Computed values

[r²SCAN] AuTi5N4 (P63/mmc, hexagonal): mean surface energy of the equilibrium shape = 1.97 J/m², flatness of the equilibrium shape = 1.04, elongation of the equilibrium shape = 1, sphericity of the equilibrium shape = 0.93, formation energy of a 5 nm particle = -1.473 eV per atom
[r²SCAN] HfNbC (Imma): mean surface energy of the equilibrium shape = 2.25 J/m², share of the equilibrium shape on its main form of face = 49 %, flatness of the equilibrium shape = 1.056, elongation of the equilibrium shape = 1.01, sphericity of the equilibrium shape = 0.90, formation energy of a 5 nm particle = -0.330 eV per atom
[PBEsol] GaTe (I4/mmm): mean surface energy of the equilibrium shape = 0.24 J/m², share of the equilibrium shape on its main form of face = 65 %, flatness of the equilibrium shape = 1.08, elongation of the equilibrium shape = 1, sphericity of the equilibrium shape = 0.91, formation energy of a 5 nm particle = -0.139 eV per atom
[r2SCAN+U+rVV10] CaMnCl4 (P2/c, monoclinic): mean surface energy of the equilibrium shape = 0.38 J/m², share of the equilibrium shape on its main form of face = 26 %, flatness of the equilibrium shape = 1.015, elongation of the equilibrium shape = 1.14, sphericity of the equilibrium shape = 0.94, formation energy of a 5 nm particle = -2.095 eV per atom
[r²SCAN] Ni2As (P-62m, hexagonal): mean surface energy of the equilibrium shape = 0.943 J/m², share of the equilibrium shape on its main form of face = 35 %, flatness of the equilibrium shape = 1.24, elongation of the equilibrium shape = 1, sphericity of the equilibrium shape = 0.95, formation energy of a 5 nm particle = -0.121 eV per atom
[r2SCAN+rVV10] orthorhombic perovskite SrZrO3 (Pnma, orthorhombic): mean surface energy of the equilibrium shape = 1.50 J/m², share of the equilibrium shape on its main form of face = 39 %, flatness of the equilibrium shape = 1, elongation of the equilibrium shape = 1.01, sphericity of the equilibrium shape = 0.941, formation energy of a 5 nm particle = -3.490 eV per atom
[r²SCAN] eta-Hf3N2, face: (1 2 14): mean surface energy of the equilibrium shape = 1.88 J/m², share of the equilibrium shape on its main form of face = 88.7 %, flatness of the equilibrium shape = 1, elongation of the equilibrium shape = 1.12, sphericity of the equilibrium shape = 0.84, formation energy of a 5 nm particle = -1.376 eV per atom
[r2SCAN+rVV10] Li2ZrI6 (P-31m, trigonal): mean surface energy of the equilibrium shape = 0.16 J/m², share of the equilibrium shape on its main form of face = 31 %, flatness of the equilibrium shape = 1.71, elongation of the equilibrium shape = 1, sphericity of the equilibrium shape = 0.89, formation energy of a 5 nm particle = -1.170 eV per atom
[r2SCAN+rVV10] ε1-Cu3Ge (Pmmn): mean surface energy of the equilibrium shape = 1.415 J/m², flatness of the equilibrium shape = 1.01, elongation of the equilibrium shape = 1.06, sphericity of the equilibrium shape = 0.94, formation energy of a 5 nm particle = 0.138 eV per atom
[r²SCAN] Mg3Ir5B2 (Pbam, orthorhombic): mean surface energy of the equilibrium shape = 1.99 J/m², share of the equilibrium shape on its main form of face = 26.1 %, flatness of the equilibrium shape = 1, elongation of the equilibrium shape = 1.19, sphericity of the equilibrium shape = 0.95, formation energy of a 5 nm particle = -0.276 eV per atom
[r²SCAN] Zr2CoNi (Fm-3m): mean surface energy of the equilibrium shape = 1.782 J/m², flatness of the equilibrium shape = 1, elongation of the equilibrium shape = 1, sphericity of the equilibrium shape = 0.94, formation energy of a 5 nm particle = -0.067 eV per atom
[r2SCAN+rVV10] ScAsTe (P4/nmm, tetragonal): mean surface energy of the equilibrium shape = 0.55 J/m², share of the equilibrium shape on its main form of face = 47 %, flatness of the equilibrium shape = 2.05, elongation of the equilibrium shape = 1, sphericity of the equilibrium shape = 0.834, formation energy of a 5 nm particle = -1.007 eV per atom
[r²SCAN] Zr4N3 (C2/m, monoclinic): mean surface energy of the equilibrium shape = 1.67 J/m², share of the equilibrium shape on its main form of face = 63.1 %, flatness of the equilibrium shape = 1.03, elongation of the equilibrium shape = 1, sphericity of the equilibrium shape = 0.83, formation energy of a 5 nm particle = -1.497 eV per atom
[r²SCAN] Cr5Te4Se4 (C2/m, monoclinic): mean surface energy of the equilibrium shape = 0.43 J/m², share of the equilibrium shape on its main form of face = 56 %, flatness of the equilibrium shape = 1.14, elongation of the equilibrium shape = 1.17, formation energy of a 5 nm particle = -0.518 eV per atom
[r²SCAN] orthorhombic Ba2SiO4 (Pnma, orthorhombic), face: (1 0 0): mean surface energy of the equilibrium shape = 0.79 J/m², share of the equilibrium shape on its main form of face = 24 %, flatness of the equilibrium shape = 1.16, elongation of the equilibrium shape = 1.024, sphericity of the equilibrium shape = 0.94, formation energy of a 5 nm particle = -3.163 eV per atom
[r2SCAN+rVV10] Sc5GaTe4 (Cmcm) (remark: with most of the surface rearranged): mean surface energy of the equilibrium shape = 0.87 J/m², share of the equilibrium shape on its main form of face = 33 %, flatness of the equilibrium shape = 1.013, elongation of the equilibrium shape = 1.22, sphericity of the equilibrium shape = 0.93, formation energy of a 5 nm particle = -0.979 eV per atom
[r²SCAN] CuHg2BSe4 (I-42m, tetragonal), face: (0 0 1): mean surface energy of the equilibrium shape = 0.17 J/m², share of the equilibrium shape on its main form of face = 86 %, flatness of the equilibrium shape = 1.2, elongation of the equilibrium shape = 1, sphericity of the equilibrium shape = 0.88, formation energy of a 5 nm particle = -0.135 eV per atom
[r²SCAN] Ta2Ga (P42/mnm, tetragonal): mean surface energy of the equilibrium shape = 2.46 J/m², flatness of the equilibrium shape = 1, elongation of the equilibrium shape = 1.03, sphericity of the equilibrium shape = 0.97, formation energy of a 5 nm particle = 0.041 eV per atom
[r²SCAN] FeCo5 (Cmmm, orthorhombic), face: (1 9 1): mean surface energy of the equilibrium shape = 2.60 J/m², share of the equilibrium shape on its main form of face = 38 %, flatness of the equilibrium shape = 1.01, elongation of the equilibrium shape = 1.03, sphericity of the equilibrium shape = 0.96, formation energy of a 5 nm particle = 0.210 eV per atom
[r²SCAN] Fe8Ni (R-3, rhombohedral): mean surface energy of the equilibrium shape = 2.55 J/m², flatness of the equilibrium shape = 1, elongation of the equilibrium shape = 1.01, sphericity of the equilibrium shape = 0.97, formation energy of a 5 nm particle = 0.191 eV per atom
[r²SCAN] Mg3HgSe4 (P-43m, cubic): mean surface energy of the equilibrium shape = 0.45 J/m², flatness of the equilibrium shape = 1, elongation of the equilibrium shape = 1, sphericity of the equilibrium shape = 0.93, formation energy of a 5 nm particle = -1.059 eV per atom
[r2SCAN+rVV10] Cs4ZrTe4 (C2/c, monoclinic): mean surface energy of the equilibrium shape = 0.20 J/m², share of the equilibrium shape on its main form of face = 36 %, flatness of the equilibrium shape = 1.336, elongation of the equilibrium shape = 1.07, sphericity of the equilibrium shape = 0.88, formation energy of a 5 nm particle = -1.205 eV per atom
[r²SCAN] Zr3InN (Pm-3m, cubic): mean surface energy of the equilibrium shape = 1.569 J/m², share of the equilibrium shape on its main form of face = 51 %, flatness of the equilibrium shape = 1, elongation of the equilibrium shape = 1, sphericity of the equilibrium shape = 0.94, formation energy of a 5 nm particle = -0.733 eV per atom
[r2SCAN+rVV10] Ta2V3Ru (P-3m1): mean surface energy of the equilibrium shape = 3.14 J/m², flatness of the equilibrium shape = 1, elongation of the equilibrium shape = 1, sphericity of the equilibrium shape = 0.97, formation energy of a 5 nm particle = 0.202 eV per atom
[r²SCAN] CaHf2P3 (P63/mmc, hexagonal): mean surface energy of the equilibrium shape = 1.19 J/m², share of the equilibrium shape on its main form of face = 55 %, flatness of the equilibrium shape = 1, elongation of the equilibrium shape = 1.38, sphericity of the equilibrium shape = 0.92, formation energy of a 5 nm particle = -1.232 eV per atom
[r²SCAN] Co5Ni2 (C2/m, monoclinic): mean surface energy of the equilibrium shape = 2.375 J/m², flatness of the equilibrium shape = 1.01, elongation of the equilibrium shape = 1.01, sphericity of the equilibrium shape = 0.93, formation energy of a 5 nm particle = 0.207 eV per atom
[r2SCAN+rVV10] Lu2IrIn (Fm-3m) (remark: with most of the surface rearranged): mean surface energy of the equilibrium shape = 1.29 J/m², flatness of the equilibrium shape = 1, elongation of the equilibrium shape = 1, sphericity of the equilibrium shape = 0.98, formation energy of a 5 nm particle = -0.479 eV per atom
[r2SCAN+rVV10] Sc5AsS4 (C2/m, monoclinic): mean surface energy of the equilibrium shape = 0.828 J/m², flatness of the equilibrium shape = 1, elongation of the equilibrium shape = 1.01, sphericity of the equilibrium shape = 0.81, formation energy of a 5 nm particle = -1.911 eV per atom
[r2SCAN+rVV10] Zr3BiTe (P4/nmm, tetragonal): mean surface energy of the equilibrium shape = 0.48 J/m², share of the equilibrium shape on its main form of face = 67 %, flatness of the equilibrium shape = 4.545, elongation of the equilibrium shape = 1, sphericity of the equilibrium shape = 0.64, formation energy of a 5 nm particle = -0.411 eV per atom
[r²SCAN] Th2CN (R-3m, rhombohedral): mean surface energy of the equilibrium shape = 1.01 J/m², flatness of the equilibrium shape = 1.03, elongation of the equilibrium shape = 1, sphericity of the equilibrium shape = 0.83, formation energy of a 5 nm particle = -0.934 eV per atom
[PBEsol] Sc2TiCo5B2 (P4/mbm, tetragonal): mean surface energy of the equilibrium shape = 2.79 J/m², flatness of the equilibrium shape = 1.084, elongation of the equilibrium shape = 1, sphericity of the equilibrium shape = 0.97, formation energy of a 5 nm particle = -0.367 eV per atom
[r²SCAN] MgZr3Tc2 (Fd-3m): mean surface energy of the equilibrium shape = 1.71 J/m², flatness of the equilibrium shape = 1, elongation of the equilibrium shape = 1, sphericity of the equilibrium shape = 0.97, formation energy of a 5 nm particle = 0.168 eV per atom